* Hf₂Zr₂C₃N in R3̄m, bismuth-for-hafnium substitution, sublattice concentration 1/8: PBEsol substitution energy E_sub 6.85 eV
* TiNb3Li4 in R-3m, Mn substituting for Li (site 1 of 2), under -1% of biaxial strain in the (111) plane, 1 in 16: LDA (remark: doubtful: it includes the strain energy of another functional's geometry) substitution energy E_sub -2.03 eV